Calculated properties

ilmenite NaSbO3 (space group R-3), neutral Sb vacancy, 40-atom cell, from the pure elements
functional: PET-OMat-S+D3(BJ) (machine-learned potential)
formation enthalpy: 12.96 eV

B2CoNi (space group Amm2)
functional: PBEsol
DOS within ~0.2 eV of E_F: 0.509 states/eV per atom
average Fermi velocity: 3.333 10⁵ m/s

F2Pb (space group Fm-3m), (111) surface, d_slab = 6.9 Å
functional: HSE06
theoretical minimum direct band gap: 6.008 eV
experiment: bulk F2Pb (cubic, Fm-3m): band gap 5.0 eV

As5Ga3In2 (space group Cm), neutral arsenic vacancy (site 2 of 5), supercell size: 30 atoms
functional: PBE
average nearest-neighbor outward relaxation at the defect site: -0.263 Å
largest atomic shift in the host crystal: 0.464 Å